Simulation summary

YPd4Si2 [P42/mnm] by r²SCAN → bare conduction-electron plasma energy Ep 4.16 eV, unscreened plasma energy (minimum over polarisation directions) 3.86 eV, position of the lowest plasmon resonance 15.72 eV, LSPR quality factor −ε′/ε″ (λ = 633 nm) 0.56, solar absorptance αs (opaque) 38 %, visible light transmittance of a 10 nm film 34 %
Y2Ru5SnB2 [P4/mbm] by r²SCAN → bare conduction-electron plasma energy Ep 3.43 eV, unscreened plasma energy (minimum over polarisation directions) 2.60 eV, position of the lowest plasmon resonance 13.34 eV, solar absorptance αs (opaque) 47 %, visible light transmittance of a 10 nm film 36 %, bandwidth of hyperbolic dispersion 0.00 eV
TiIrPdCu [F-43m] by r²SCAN → bare conduction-electron plasma energy Ep 3.35 eV, position of the lowest plasmon resonance 12.83 eV, solar absorptance αs (opaque) 39 %, visible light transmittance of a 10 nm film 20 %, average interband ε₂ between 800 and 2500 nm 55
CoIrP [F-43m] by r²SCAN → bare conduction-electron plasma energy Ep 6.73 eV, position of the lowest plasmon resonance 22.76 eV, LSPR quality factor −ε′/ε″ (λ = 633 nm) 0.01, solar absorptance αs (opaque) 40 %, visible light transmittance of a 10 nm film 26 %, average interband ε₂ between 800 and 2500 nm 13
Sr₂RhGe₂ [C2/m, #12] by r²SCAN → bare conduction-electron plasma energy Ep 2.59 eV, unscreened plasma energy (minimum over polarisation directions) 1.67 eV, position of the lowest plasmon resonance 12.80 eV, solar absorptance αs (opaque) 54 %, visible light transmittance of a 10 nm film 34 %, bandwidth of hyperbolic dispersion 0.00 eV
Cu5Si [Amm2] by r²SCAN → bare conduction-electron plasma energy Ep 6.61 eV, unscreened plasma energy (minimum over polarisation directions) 6.27 eV, position of the lowest plasmon resonance 15.90 eV, LSPR quality factor −ε′/ε″ (λ = 633 nm) 0.78, solar absorptance αs (opaque) 27 %, visible light transmittance of a 10 nm film 25 %
NbRuRhPt [Pmmm, #47] by r²SCAN → bare conduction-electron plasma energy Ep 5.49 eV, unscreened plasma energy (minimum over polarisation directions) 5.07 eV, position of the lowest plasmon resonance 12.95 eV, solar absorptance αs (opaque) 35 %, visible light transmittance of a 10 nm film 8 %, bandwidth of hyperbolic dispersion 0.00 eV
ZnAl₁₄Si [Amm2, #38] by r²SCAN → bare conduction-electron plasma energy Ep 9.08 eV, unscreened plasma energy (minimum over polarisation directions) 8.77 eV, position of the lowest plasmon resonance 16.14 eV, LSPR quality factor −ε′/ε″ (λ = 633 nm) 2.4, solar absorptance αs (opaque) 9 %, visible light transmittance of a 10 nm film 7 %
Ba₂Au₃InBi₄ [P-4m2, #115] by r2SCAN+rVV10 → bare conduction-electron plasma energy Ep 4.19 eV, unscreened plasma energy (minimum over polarisation directions) 1.16 eV, position of the lowest plasmon resonance 10.65 eV, solar absorptance αs (opaque) 44 %, visible light transmittance of a 10 nm film 27 %, bandwidth of hyperbolic dispersion 0.43 eV
SrPtZnGa [R3m, #160] by r²SCAN → bare conduction-electron plasma energy Ep 5.15 eV, unscreened plasma energy (minimum over polarisation directions) 2.64 eV, position of the lowest plasmon resonance 3.18 eV, extent of the optically clear region above the plasmon energy 0.00 eV, LSPR quality factor −ε′/ε″ (λ = 633 nm) 1.3, solar absorptance αs (opaque) 36 %
Ga₃Al [Cmmm, #65] by r²SCAN → bare conduction-electron plasma energy Ep 12.00 eV, unscreened plasma energy (minimum over polarisation directions) 11.76 eV, position of the lowest plasmon resonance 14.17 eV, LSPR quality factor −ε′/ε″ (λ = 633 nm) 4.3, solar absorptance αs (opaque) 6 %, visible light transmittance of a 10 nm film 8 %
FePd₆Cu [P4/mmm, #123] by r²SCAN → bare conduction-electron plasma energy Ep 5.87 eV, unscreened plasma energy (minimum over polarisation directions) 5.71 eV, LSPR quality factor −ε′/ε″ (λ = 633 nm) 0.67, solar absorptance αs (opaque) 29 %, visible light transmittance of a 10 nm film 20 %, bandwidth of hyperbolic dispersion 0.00 eV
Ba₂Rh₂Ga₃ [C2/m, #12] by r²SCAN → bare conduction-electron plasma energy Ep 3.24 eV, unscreened plasma energy (minimum over polarisation directions) 2.70 eV, position of the lowest plasmon resonance 10.89 eV, LSPR quality factor −ε′/ε″ (λ = 633 nm) 0.02, solar absorptance αs (opaque) 46 %, visible light transmittance of a 10 nm film 32 %
Ho₃In₅ [Cmcm, #63] by r²SCAN → bare conduction-electron plasma energy Ep 3.33 eV, unscreened plasma energy (minimum over polarisation directions) 2.88 eV, position of the lowest plasmon resonance 12.58 eV, LSPR quality factor −ε′/ε″ (λ = 633 nm) 0.15, solar absorptance αs (opaque) 40 %, visible light transmittance of a 10 nm film 24 %
CaLaAgIn [F-43m, #216] by r²SCAN → bare conduction-electron plasma energy Ep 3.93 eV, position of the lowest plasmon resonance 10.50 eV, LSPR quality factor −ε′/ε″ (λ = 633 nm) 0.05, solar absorptance αs (opaque) 44 %, visible light transmittance of a 10 nm film 25 %, average interband ε₂ between 800 and 2500 nm 22
TiTaW2 [F-43m] by r²SCAN → bare conduction-electron plasma energy Ep 7.59 eV, position of the lowest plasmon resonance 15.04 eV, solar absorptance αs (opaque) 36 %, visible light transmittance of a 10 nm film 22 %, average interband ε₂ between 800 and 2500 nm 17
Zr2TiPt9 [P4/mmm] by r²SCAN → bare conduction-electron plasma energy Ep 1.96 eV, unscreened plasma energy (minimum over polarisation directions) 1.64 eV, position of the lowest plasmon resonance 12.47 eV, solar absorptance αs (opaque) 42 %, visible light transmittance of a 10 nm film 10 %, bandwidth of hyperbolic dispersion 0.00 eV
Mg₆AuZn₅ [P2/m, #10] by r²SCAN → bare conduction-electron plasma energy Ep 7.66 eV, unscreened plasma energy (minimum over polarisation directions) 7.40 eV, position of the lowest plasmon resonance 11.62 eV, LSPR quality factor −ε′/ε″ (λ = 633 nm) 3.3, solar absorptance αs (opaque) 13 %, visible light transmittance of a 10 nm film 26 %
Mn₆GaGe [P-6m2, #187] by r²SCAN → bare conduction-electron plasma energy Ep 2.98 eV, position of the lowest plasmon resonance 16.41 eV, solar absorptance αs (opaque) 45 %, visible light transmittance of a 10 nm film 26 %, average interband ε₂ between 800 and 2500 nm 38
La2AgSi [Amm2] by r²SCAN → bare conduction-electron plasma energy Ep 2.23 eV, unscreened plasma energy (minimum over polarisation directions) 1.87 eV, position of the lowest plasmon resonance 12.03 eV, LSPR quality factor −ε′/ε″ (λ = 633 nm) 0.01, solar absorptance αs (opaque) 48 %, visible light transmittance of a 10 nm film 29 %
TaRhPt₂ [P4/mmm, #123] by r²SCAN → bare conduction-electron plasma energy Ep 2.82 eV, unscreened plasma energy (minimum over polarisation directions) 2.65 eV, position of the lowest plasmon resonance 13.90 eV, solar absorptance αs (opaque) 43 %, visible light transmittance of a 10 nm film 10 %, bandwidth of hyperbolic dispersion 0.00 eV
SrLa₂Te₃ [P-3m1, #164] by r2SCAN+rVV10 → bare conduction-electron plasma energy Ep 2.69 eV, unscreened plasma energy (minimum over polarisation directions) 1.30 eV, position of the lowest plasmon resonance 1.51 eV, extent of the optically clear region above the plasmon energy 0.00 eV, solar absorptance αs (opaque) 63 %, visible light transmittance of a 10 nm film 73 %
Sr₂TaNbO₆ [Fm-3m, #225] by r²SCAN → bare conduction-electron plasma energy Ep 4.80 eV, position of the lowest plasmon resonance 2.21 eV, extent of the optically clear region above the plasmon energy 0.21 eV, LSPR quality factor −ε′/ε″ (λ = 633 nm) 1.7, solar absorptance αs (opaque) 39 %, visible light transmittance of a 10 nm film 91 %
L21 Ni₂MnGa by r²SCAN → bare conduction-electron plasma energy Ep 6.76 eV, position of the lowest plasmon resonance 15.38 eV, solar absorptance αs (opaque) 41 %, visible light transmittance of a 10 nm film 29 %, average interband ε₂ between 800 and 2500 nm 7.8